Computed values

formula & case & theory & remark & result \\
\hline
interstitial O near the a-HfO₂/a-SiO₂ interface & 4.0 Å into the amorphous SiO2 from interface 1, bonded to 2 O at charge +2, bonded to 3 Hf at charge -2 & HSE06 & one site in one model; a metastable level; the defect moves or rebonds away from this site; its depth differs with its charge; this method missed its lab check & thermodynamic charge-state transition energy (0/-1) measured from the valence band top of amorphous HfO₂ 1.99 eV; Ec − E(0/-1), amorphous HfO₂ 3.57 eV; thermodynamic charge-state transition energy (0/-1) measured from the valence band top of amorphous SiO₂ 2.77 eV; Ec − E(0/-1), amorphous SiO₂ 4.70 eV \\
oxygen vacancy near the a-HfO₂/a-Al₂O₃ interface & 3.0 Å into the amorphous HfO2 from interface 1, at a site bonded to 3 Hf & r2SCAN & one site in one model; a metastable level in HSE06; the same calculation in HSE06 missed its lab check & thermodynamic charge-state transition energy (+1/0) measured from the valence band top of amorphous HfO₂ 3.14 eV \\